DFT results

tantalum nitride (TaN) (P$\bar{6}$m2, no. 187), WC-type phase, under pure shear stress on (10$\bar{1}$0) along [0001] by DFT (r2SCAN) => distance between the Ta-N neighbours that the load stretches most (at 14% shear strain) 2.483 Å, distance between the Ta-N neighbours that the load stretches most (at 15.4% shear strain) 2.532 Å, distance between the Ta-N neighbours that the load stretches most (at 17.5% shear strain) 2.601 Å, distance between the Ta-N neighbours that the load stretches most (at 21% shear strain) 2.719 Å